DFT results

Crystal, Functional, Remark, Interface separation energy [J m⁻²], W_adh (upper limit 2 × metal surface energy) [J m⁻²], Contact angle θ [degrees]
Ir(111) on TaN(10−10) (tungsten carbide structure), r²SCAN+rVV10, this method failed its lab check, 2.88, 2.88, 91